Calculated properties

r2SCAN meta-GGA gives Mn2Ni2SiAs (R3m) a largest atomic moment of 3.51 μB, a magnetisation of 0.98 T, a size of the spin polarisation at Fermi level of 54 % and a lead of parallel spins over the best other order of 211 meV per magnetic atom.
r2SCAN meta-GGA gives WZr$_2$N$_4$ (No. 176) a net moment of 0.0 μB per atom.
r2SCAN meta-GGA predicts that AlIrMn$_2$ (No. 1) has a computed band gap of 0.0 eV.
r2SCAN meta-GGA gives AlGaInMnO$_6$ (No. 1) a shear modulus of 64 GPa and a Young's modulus of 170 GPa.
r2SCAN+rVV10 gives MoAgPO$_4$F$_2$ (No. 82) a net moment of 0.0 μB per atom.
r2SCAN meta-GGA predicts that the (001) surface of TcNi2B2 (C2/m) (no spin) has a surface energy of 2.2 J/m².
DD-r2SCANH with spin-orbit coupling gives Ba$_3$SbAs (No. 62) a computed band gap of 1.7 eV.
r2SCAN+U gives Sc$_2$FeYO$_6$ (No. 7) an energy of formation of -3.4 eV per atom.